Simulation summary

* O_ads on Ru/Os(0001) capped with one monolayer of Ir: r2SCAN (our DFT code) incremental adsorption energy of O from 1/2 to 1 ML coverage -0.26 eV
* O_ads on Os/Pd(111) capped with one monolayer of Al: RPA (VASP, free layers: 2, k points: 16, layers: 4) incremental adsorption energy of O from 1/2 to 1 ML coverage -5.31 eV
* oxygen adsorbed on Zr(0001) strained by +0.7%: BEEF-vdW (Quantum ESPRESSO, free layers: 3, k points: 12, layers: 7) incremental adsorption energy of O from 1/2 to 1 ML coverage -5.11 eV
* oxygen adsorbed on V(110) strained by +2%: RPA (GPAW, free layers: 2, layers: 4) incremental adsorption energy of O from 1/2 to 1 ML coverage -3.69 eV
* O on Pd/Pd/Pt(111) (ε = +2.2%): HSE06 (VASP) incremental adsorption energy of O from 1/2 to 1 ML coverage 0.62 eV
* oxygen chemisorbed on a one-atom-thick rhenium overlayer on the (111) face of platinum at -3 percent strain: RPA (VASP) incremental adsorption energy of O from 1/2 to 1 ML coverage -2.85 eV
* oxygen on a +2% strained aluminum (111) surface with a layer of palladium just beneath the top atomic layer: r2SCAN (our DFT code, cutoff ev: 600, free layers: 4, k points: 16, layers: 7) incremental adsorption energy of O from 1/2 to 1 ML coverage -5.76 eV
* oxygen on a -2% strained niobium (110) surface with a layer of iridium just beneath the top atomic layer: r2SCAN (our DFT code) incremental adsorption energy of O from 1/2 to 1 ML coverage -4.16 eV
* oxygen chemisorbed on a one-atom-thick aluminum overlayer on the (110) face of molybdenum at -2.8 percent strain: HSE06 (VASP, free layers: 2, k points: 12, layers: 4) incremental adsorption energy of O from 1/2 to 1 ML coverage -4.74 eV
* O adsorbed on monolayer Al on Ir(111): the mean of r2SCAN and BEEF-vdW incremental adsorption energy of O from 1/2 to 1 ML coverage -5.05 eV, energy to exchange the top two layers with adsorbed oxygen 1.3 eV/atom
* oxygen adsorbed on Al(111) strained by -4.8%: r2SCAN (our DFT code, four layers) incremental adsorption energy of O from 1/2 to 1 ML coverage -4.79 eV
* oxygen adsorbed on Pt(111) strained by -0.5%: RPA (VASP, free layers: 3, k points: 12, layers: 6) incremental adsorption energy of O from 1/2 to 1 ML coverage 0.66 eV
* oxygen on Re(0001) at +6% strain: the mean of r2SCAN and BEEF-vdW incremental adsorption energy of O from 1/2 to 1 ML coverage -3.24 eV, energy to exchange the top two layers with adsorbed oxygen 0.00 eV/atom
* oxygen adsorbed on Ru(0001) strained by +1%: r2SCAN (our DFT code, free layers: 2, k points: 12, layers: 4) incremental adsorption energy of O from 1/2 to 1 ML coverage -1.90 eV
* oxygen on a monolayer of Re on Mo(110) at +1% strain: the mean of r2SCAN and BEEF-vdW incremental adsorption energy of O from 1/2 to 1 ML coverage -2.70 eV, energy to exchange the top two layers with adsorbed oxygen -0.28 eV/atom
* oxygen on a monolayer of Hf on Zr(0001) at -3% strain: the mean of r2SCAN and BEEF-vdW incremental adsorption energy of O from 1/2 to 1 ML coverage -5.28 eV, energy to exchange the top two layers with adsorbed oxygen 0.071 eV/atom
* O on Cu/Cu/Co(0001) (ε = +3%): HSE06 (VASP, free layers: 2, k points: 12, layers: 4) incremental adsorption energy of O from 1/2 to 1 ML coverage 1.75 eV
* oxygen on a monolayer of Os on Ir on Os(0001) at +2% strain: r2SCAN (our DFT code, cutoff ev: 700, free layers: 2, k points: 12, layers: 4) incremental adsorption energy of O from 1/2 to 1 ML coverage -1.94 eV